Computed values

With r2SCAN+U, we obtain for CaCuO2 (space group I41/amd) a V/N of 11.3 Å3/atom.

With PET-MAD, harmonic, on a structure that the potential relaxed and DFT didn't, we obtain for InTiWN2 (space group Amm2) a wavenumber of the lowest-lying q = 0 optical phonon computed with an ML potential (negative for an unstable mode) of -12 cm⁻¹, a ML-potential frequency of the top Gamma-point phonon excluding the LO shift of 705 cm⁻¹, a lowest phonon frequency at cell-doubling wavevectors from a machine-learning potential (negative if imaginary) of -95 cm⁻¹, a MLIP minimum phonon frequency ω_min (negative if imaginary, otherwise 0) of -95 cm⁻¹ and a highest phonon wavenumber calculated with a machine-learning force field of 748 cm⁻¹.

With r²SCAN, we obtain for SrZnTe2 (space group I4/mcm) a formation energy of -1.17 eV per atom.

With r²SCAN, we obtain for LaHfNbO5 (space group P42/m) a calculated minimum direct energy gap of 0.37 eV.